Simulation summary

InCu2Ca2 (space group Immm) by r²SCAN -> R at λ = 450 nm 59 %, R at λ = 550 nm 68 %, R at λ = 633 nm 72 %, R at λ = 650 nm 71 %
HfPd9Ag2 (space group P4/mmm) by r²SCAN -> wavelength of the reflectance dip 530 nm, dip reflectivity R_dip 54 %
CsFeS2O8 (space group P-3m1) by r²SCAN+U shifted to the HSE06 gap -> long-wavelength refractive index 1.66, ε_inf 2.75, index of refraction at 589 nm 1.71, birefringence Δn at long wavelengths 0.003, Δn(589 nm) 0.008, Abbe no. 15
K2FeCO7P (space group P21/m) by r²SCAN+U -> number of electrons in occupied 3p states per P atom 1.1, band center ε_3p − E_VBM of occupied P states -5.31 eV, number of electrons in occupied 2p states per O atom 5.0, band center ε_2p − E_VBM of occupied O states -3.08 eV
Au3Sr2 (space group R-3m) by r²SCAN -> number of electrons in occupied 5d states per Au atom 9.9, centre of gravity of the occupied Au 5d states with respect to the Fermi energy -4.48 eV
Tl2MnCl3F (space group Immm) by r²SCAN+U+rVV10 -> E_form -1.64 eV per atom
C4H2O4N2 (space group P21/c) by r²SCAN+rVV10 -> valence-band separation E_v1 − E_v2 0.00 eV
RhRa3O6 (space group C2/m) by HSE06 -> calculated lowest direct bandgap 1.57 eV
RuPSe (space group P21/c) by r²SCAN -> bulk-to-shear modulus ratio 1.45, v_l 6.65 km s⁻¹, transverse wave speed c_T 3.99 km s⁻¹, v_m 4.41 km s⁻¹, Debye temperature θ_D 517 K, κ_ph,min 1.3 W/m·K
C16H20FeLiN (space group P-1) by r²SCAN+rVV10 -> E_form -0.04 eV per atom
Al2Ca3Ge3 (space group Cmcm) by r²SCAN -> imaginary part of the interband dielectric function at 0.5 eV 29, imaginary part of the interband dielectric function at 0.75 eV 18, imaginary part of the interband dielectric function at 1 eV 21, imaginary part of the interband dielectric function at 1.25 eV 20, imaginary part of the interband dielectric function at 1.5 eV 15, imaginary part of the interband dielectric function at 2 eV 16
C2H8CoMoN2O4 (space group P21/c) by r²SCAN+rVV10 -> magnetization 0.21 T
Ga6Fe2Hf3 (space group Pmmn) by r²SCAN -> absolute value of the spin moment μ_S at the Fe site (SOC included) 2.54 Bohr magnetons
Ni2Y3B2N3 (space group I4/mmm) by r²SCAN -> principal EFG component V_zz at the Ni site 0.44 ×10²¹ V/m², EFG asymmetry (Ni) 0.00, magnitude of the Ni quadrupole coupling constant 1.74 MHz, highest Ni NQR frequency 0.868 MHz, principal EFG component V_zz at the B site -1.50 ×10²¹ V/m², EFG asymmetry (B) 0.00
La6SbP2Se3 (space group C2/m) by r²SCAN+rVV10 -> imaginary part of the interband dielectric function at 3 eV 5.6, imaginary part of the interband dielectric function at 5 eV 7.5
TaMn2Sr3O9 (space group P-3m1) by r²SCAN+U -> C11 320 GPa, C12 103 GPa, C13 102 GPa, C33 322 GPa, C44 108 GPa, C14 2.2 GPa
Pd9Mn2Sb (space group P4/mmm) by r²SCAN -> PDOS(E_F) of manganese 3d orbitals per eV per atom of Mn 0.19, PDOS(E_F) of palladium 4d orbitals per eV per atom of Pd 0.64, PDOS(E_F) of antimony 5s orbitals per eV per atom of Sb 0.051, PDOS(E_F) of antimony 5p orbitals per eV per atom of Sb 0.33
Zn2RuSc3 (space group Cmmm) by r²SCAN -> shortest Sc–Ru bond length 2.73 Å, shortest Sc–Zn bond length 2.86 Å
ZrScTe2 (space group P4mm) by r²SCAN+rVV10 -> E_form -1.16 eV per atom
SnZn3Au4La2 (space group P-4m2) by r²SCAN -> R at λ = 450 nm 48 %, R at λ = 550 nm 62 %, R at λ = 633 nm 67 %, R at λ = 650 nm 67 %
Zn3Pd2Ti (space group P4mm) by r²SCAN -> number of electrons in occupied 3d states per Ti atom 3.0, centre of gravity of the occupied Ti 3d states with respect to the Fermi energy -1.89 eV, number of electrons in occupied 4d states per Pd atom 9.5, centre of gravity of the occupied Pd 4d states with respect to the Fermi energy -3.56 eV, number of electrons in occupied 3d states per Zn atom 10, centre of gravity of the occupied Zn 3d states with respect to the Fermi energy -7.56 eV
BaPbF6 (space group R-3m) by r²SCAN -> number of electrons in occupied 2p states per F atom 5.6, band center ε_2p − E_VBM of occupied F states -1.25 eV
NHS2O4F2 (space group P21) by r²SCAN+rVV10 -> volume 12.6 Å3/atom
AuCo2V2 (space group P4/mbm) by r²SCAN -> average net Bader charge per V atom 1.08 e, average net Bader charge per Co atom -0.69 e, average net Bader charge per Au atom -0.79 e